Simulation summary

Formula, System, Method, Remark, Result
"hydroxylated α-Al2O3(0001), with 15.3 bridging OH per nm²", "I atom (in HfI3; bonded to Hf; accepting an H bond from O; one of 3 alike) of the adsorbed product of the step O-H* + HfI4 → O-HfI3* + HI, coverage 0.73 per nm²", PBEsol ΔSCF on r2SCAN+rVV10 geometries, not checked against measurements; the product may have lower forms, core-level I 3d5/2 binding-energy shift (relative to I bonded to Hf in gaseous HfI4) -2.90 eV
"clean NiSi(010) (Pnma setting, b the shortest axis)", "I atom (in HfI2; bonded to Hf, and to Ni of the surface; one of 2 alike) of reacted HfI4 (split into HfI2 (on Ni and Si), I (on Ni) and I (on Si)), at a coverage of 0.89/nm²", r2SCAN ΔSCF on r2SCAN+rVV10 geometries, "not checked against measurements; the thin slab distorts; the surface is metastable, as it has a lower form; other products may be lower", "core-level I 3d5/2 binding-energy shift (relative to I bonded to Hf in gaseous HfI4, after adding the adsorbate-free surface's work function) -2.28 eV; initial-state part of the I 3d5/2 shift (relative to I bonded to Hf in gaseous HfI4, after adding the adsorbate-free surface's work function) -0.08 eV; final-state (screening) part of the I 3d5/2 shift (relative to I bonded to Hf in gaseous HfI4, after adding the adsorbate-free surface's work function) -2.20 eV"
"bare, unpassivated (10-10) AlN", "I atom (in H2ISi; bonded to Si, and to Al of the surface) of reacted SiH2I2 (split into H2ISi (on Al and N) and I (on Al)), at a coverage of 1.08/nm²", r2SCAN ΔSCF on r2SCAN+rVV10 geometries, not checked against measurements; other products may be lower, core-level I 3d5/2 binding-energy shift (relative to I bonded to Si in gaseous SiH2I2) -1.33 eV; initial-state part of the I 3d5/2 shift (relative to I bonded to Si in gaseous SiH2I2) 0.10 eV; final-state (screening) part of the I 3d5/2 shift (relative to I bonded to Si in gaseous SiH2I2) -1.43 eV
"bare, unpassivated (110) InP", "I atom (in H2ISi; bonded to Si, and to In of the surface) of reacted SiH2I2 (split into H2ISi (on In and P) and I (on In)), at a coverage of 0.68/nm²", PBEsol ΔSCF on r2SCAN+rVV10 geometries, not checked against measurements; other products may be lower, core-level I 3d5/2 binding-energy shift (relative to I bonded to Si in gaseous SiH2I2) -1.21 eV